Simulation summary

1. w-AlN, Ga at the Al position complexed with a vacant N site, charge 0, spin 1/2, about C1 symmetry, nucleus: N with 3 Al at 1.86 to 1.87 Å and 1 Ga at 1.99 Å, 1.99 Å from the atom with the most spin: PBEsol on HSE06 geometries ¹⁴N Fermi contact hyperfine constant 24.5 MHz, axial part b of the ¹⁴N hyperfine interaction (A∥ = a_iso + 2b) 3.00 MHz, e²Qq/h (¹⁴N) 0.94 MHz, net spin within the atom's Voronoi cell 0.068 electrons